r2SCAN run on In-Zn-O in the amorphous phase (In:Zn at. ratio 2:1), O atom (bonded to 3 In and 1 Zn; 2.79 Å from the defect) at an O vacancy holding two H (charge 0; as two H on metals; the missing O was bonded to 4 In; nearest metals In at 1.9 Å, In at 2.1 Å, In at 2.4 Å, In at 2.6 Å and In at 3.4 Å) (remark: not checked against measurements; a learned potential made the glass; with the core hole its sign may differ) finished: initial-state contribution to the O 1s binding energy shift from the average over O atoms in the defect-free film = 0.21 eV, initial-state O 1s core-level binding energy shift relative to the same atom in the defect-free structure = 0.06 eV
r2SCAN run on low-density a-InGaZnO₄ (ρ = 5.24 g/cm³), O atom (bonded to 2 In, 1 Ga and 1 Zn; 2.89 Å from the defect) at an O vacancy with one H 2.8 Å away (charge -1; as H on metal; the missing O was bonded to 2 Ga and 2 Zn; the metals nearest to the vacant site are Ga at 1.5 Å, Ga at 1.6 Å, Zn at 2.5 Å, Zn at 2.8 Å and Ga at 3.6 Å) (remark: not checked against measurements; a learned potential made the glass; metals trap two of the electrons, and in HSE06 such forms are almost never as stable as charge +1; without the cell's charged background, about 0.2 eV higher per unit of positive charge; with the core hole its sign may differ) finished: initial-state contribution to the O 1s binding energy shift from the average over O atoms in the defect-free film = 0.11 eV, initial-state O 1s core-level binding energy shift relative to the same atom in the defect-free structure = -0.06 eV
r2SCAN run on In-Zn-O in the amorphous phase (In:Zn at. ratio 5:1), O atom (bonded to 4 In; 3.05 Å from the defect) at an O vacancy (charge 0; the missing O was bonded to 3 In and 1 Zn; nearest metals In at 2.0 Å, In at 2.2 Å, In at 2.5 Å, Zn at 3.3 Å and In at 3.5 Å) (remark: not checked against measurements; a learned potential made the glass; it may ionize in a larger cell; with the core hole its sign may differ) finished: initial-state contribution to the O 1s binding energy shift from the average over O atoms in the defect-free film = -0.17 eV, initial-state O 1s core-level binding energy shift relative to the same atom in the defect-free structure = 0.09 eV
r2SCAN run on In-Ga-O in the amorphous phase (In:Ga at. ratio 2:1), O atom (bonded to 3 In and 1 Ga; 3.71 Å from the defect) at an O vacancy holding one H (charge -1; as H on metal; the missing O was bonded to 2 In and 1 Ga; nearest metals In at 1.6 Å, Ga at 1.8 Å, In at 2.2 Å, In at 3.5 Å and In at 3.5 Å) (remark: not checked against measurements; a learned potential made the glass; it may ionize in a larger cell; metals trap two of the electrons, and in HSE06 such forms are almost never as stable as charge +1; without the cell's charged background, about 0.2 eV higher per unit of positive charge; with the core hole its sign may differ) finished: initial-state contribution to the O 1s binding energy shift from the average over O atoms in the defect-free film = 0.30 eV, initial-state O 1s core-level binding energy shift relative to the same atom in the defect-free structure = 0.13 eV